We ran PBE+U on Pb3CoIrO6 in R-3c and found that its length of lattice vector a is 10.23 Å and its unit cell dimension c is 10.88 Å. We ran DFT-PBEsol on a sheet of Pt3Se4Te2 and found that its length of lattice vector a is 3.845 Å, its mean nearest-neighbour (NN) spacing is 2.565 Å, its separation of the outermost nuclei along the surface normal is 12.56 Å, its d_min(Te–first shell) is 2.609 Å and its longest Te bond length in the first coordination shell is 2.629 Å. When Cr2MnSb3 in P-3m1 (+0.5% biaxial strain in the (0001) plane) is calculated with DFT-PBEsol, the length of lattice vector a is 3.984 Å, the unit cell dimension c is 16.77 Å, the D_calc is 7.552 g/cm3, the mean nearest-neighbour (NN) spacing is 2.687 Å, the d_min(Sb–first shell) is 2.676 Å and the longest Sb bond length in the first coordination shell is 2.707 Å. When trigonal ordered Ga₀.₅Al₀.₅N in P3m1 (under biaxial strain of -0.75% in the (0001) plane) is calculated with DFT-PBE, the length of lattice vector a is 3.149 Å, the unit cell dimension c is 5.165 Å, the D_calc is 4.669 g/cm3, the mean nearest-neighbour (NN) spacing is 1.917 Å, the d_min(Al–first shell) is 1.907 Å and the longest Al bond length in the first coordination shell is 1.911 Å. When trigonal LiCoAlF₆ in P3̄1c is calculated with PBE+U, the length of lattice vector a is 4.956 Å and the unit cell dimension c is 8.880 Å. When ScTaNb2Mn2 in Imm2 (at 10 GPa) is calculated with DFT-PBEsol, the length of lattice vector a is 5.021 Å, the lattice constant b is 5.301 Å, the unit cell dimension c is 6.808 Å, the D_calc is 9.559 g/cm3, the mean nearest-neighbour (NN) spacing is 2.586 Å and the d_min(Ta–first shell) is 2.757 Å. We ran rev-vdW-DF2 on GeSiCSn in R3m and found that its length of lattice vector a is 3.344 Å, its unit cell dimension c is 45.32 Å, its D_calc is 5.254 g/cm3 and its mean nearest-neighbour (NN) spacing is 2.189 Å. When orthorhombic ordered Hf₀.₅Ti₀.₅VO₄ in Cmm2 is calculated with DFT-PBE, the length of lattice vector a is 6.526 Å, the lattice constant b is 6.651 Å, the unit cell dimension c is 6.045 Å, the D_calc is 5.775 g/cm3 and the mean nearest-neighbour (NN) spacing is 1.897 Å. We ran DFT-PBEsol on trigonal RuCoNiSi₆ in P3m1 and found that its length of lattice vector a is 3.804 Å, its unit cell dimension c is 9.599 Å, its D_calc is 5.345 g/cm3, its mean nearest-neighbour (NN) spacing is 2.312 Å, its d_min(Si–first shell) is 2.258 Å and its longest Si bond length in the first coordination shell is 2.948 Å. When monoclinic ordered Al₀.₅InGa₀.₅NAs in P2 (+1.6% strain applied along the [010] axis) is calculated with DFT-PBE, the length of lattice vector a is 5.278 Å, the lattice constant b is 5.436 Å, the unit cell dimension c is 5.365 Å, the D_calc is 5.440 g/cm3, the mean nearest-neighbour (NN) spacing is 2.184 Å and the d_min(In–first shell) is 2.323 Å. When monoclinic BiSbS₃ in C2/m is calculated with PBE+D3(BJ), the length of lattice vector a is 14.22 Å, the lattice constant b is 3.842 Å, the unit cell dimension c is 8.825 Å, the D_calc is 5.895 g/cm3, the mean nearest-neighbour (NN) spacing is 2.569 Å and the angle between the a and c axes of the conventional cell is 93.61 °. When monoclinic ScCu₂InO₄ in P2/m is calculated with DFT-PBEsol, the length of lattice vector a is 5.664 Å, the lattice constant b is 3.258 Å, the unit cell dimension c is 6.009 Å, the D_calc is 5.521 g/cm3, the mean nearest-neighbour (NN) spacing is 1.902 Å and the angle between the a and c axes of the conventional cell is 107.9 °. We ran DFT-PBE on cubic La₂CoZrO₆ in Fm3̄m (remark: not the ground state; doubtful) and found that its length of lattice vector a is 8.088 Å and its mean nearest-neighbour (NN) spacing is 2.174 Å. We ran DFT-PBEsol on monoclinic ordered Ga₀.₅Al₀.₅As in Cm (under biaxial strain of -0.8% in the (100) plane) and found that its length of lattice vector a is 14.93 Å, its lattice constant b is 3.983 Å, its unit cell dimension c is 6.884 Å, its D_calc is 4.507 g/cm3, its mean nearest-neighbour (NN) spacing is 2.446 Å and its d_min(Al–first shell) is 2.443 Å. We ran DFT-PBE on Mg3Zn2O5 in I4/mmm (at 20 GPa) and found that its length of lattice vector a is 2.929 Å, its unit cell dimension c is 20.73 Å, its D_calc is 5.297 g/cm3 and its mean nearest-neighbour (NN) spacing is 2.051 Å. When rhombohedral GaAlO₃ in R3 is calculated with DFT-PBEsol, the length of lattice vector a is 4.907 Å, the unit cell dimension c is 13.83 Å, the D_calc is 5.000 g/cm3 and the mean nearest-neighbour (NN) spacing is 1.881 Å. We ran DFT-PBE on B1 hafnium nitride and found that its length of lattice vector a is 4.543 Å, its D_calc is 13.63 g/cm3, its mean nearest-neighbour (NN) spacing is 2.272 Å, its d_min(Hf–first shell) is 2.272 Å and its longest Hf bond length in the first coordination shell is 2.272 Å. In the lab, it shows a = 4.526 Å (cubic) and a density of 14 g/cm³ (theoretical density). We ran DFT-PBEsol on orthorhombic ordered Cd₀.₈Hg₀.₂S in Imm2 and found that its length of lattice vector a is 4.129 Å, its lattice constant b is 20.63 Å, its unit cell dimension c is 5.830 Å, its D_calc is 5.422 g/cm3, its mean nearest-neighbour (NN) spacing is 2.524 Å and its d_min(S–first shell) is 2.520 Å. Measurements on Cd0.8Hg0.2S (phase not stated) find a density of 5.492 g/cm³ (orthorhombic, calculated from X-ray cell). When W2Se3Te in Imm2 (-1.5% biaxial strain in the (010) plane) is calculated with PBE+D3(BJ), the length of lattice vector a is 3.285 Å, the lattice constant b is 26.39 Å, the unit cell dimension c is 5.681 Å, the D_calc is 9.873 g/cm3, the mean nearest-neighbour (NN) spacing is 2.560 Å and the d_min(Se–first shell) is 2.525 Å. When Cs2Au2I3Cl3 in Fmm2 (-2.4% uniaxial strain along [001]) is calculated with DFT-PBE, the length of lattice vector a is 11.59 Å, the lattice constant b is 12.30 Å, the unit cell dimension c is 11.06 Å, the D_calc is 4.833 g/cm3, the mean nearest-neighbour (NN) spacing is 2.800 Å and the d_min(Au–first shell) is 2.335 Å. We ran DFT-PBEsol on monoclinic ordered In₀.₅GaAl₀.₅O₃ in Cm (under biaxial strain of +0.5% in the (001) plane) and found that its length of lattice vector a is 12.57 Å, its lattice constant b is 3.128 Å, its unit cell dimension c is 5.856 Å, its D_calc is 5.575 g/cm3, its mean nearest-neighbour (NN) spacing is 1.859 Å and its d_min(In–first shell) is 2.092 Å. When triclinic La₃Y₃TaNbO₁₄ in P1 (under biaxial strain of -1.6% in the (001) plane) is calculated with DFT-PBEsol, the length of lattice vector a is 6.396 Å, the lattice constant b is 6.416 Å, the unit cell dimension c is 7.681 Å, the D_calc is 6.644 g/cm3, the mean nearest-neighbour (NN) spacing is 2.085 Å and the d_min(O–first shell) is 1.958 Å. We ran DFT-PBEsol on orthorhombic NbMo in Cmmm and found that its length of lattice vector a is 3.195 Å, its lattice constant b is 4.543 Å, its unit cell dimension c is 4.485 Å, its D_calc is 9.634 g/cm3 and its mean nearest-neighbour (NN) spacing is 2.753 Å. When monoclinic ordered Mg₀.₅Cd₀.₅Se₀.₂₅Te₀.₇₅ in Cm (+0.8% strain applied along the [001] axis) is calculated with DFT-r2SCAN, the length of lattice vector a is 16.71 Å, the lattice constant b is 4.506 Å, the unit cell dimension c is 7.876 Å, the D_calc is 4.663 g/cm3, the mean nearest-neighbour (NN) spacing is 2.719 Å and the d_min(Se–first shell) is 2.638 Å.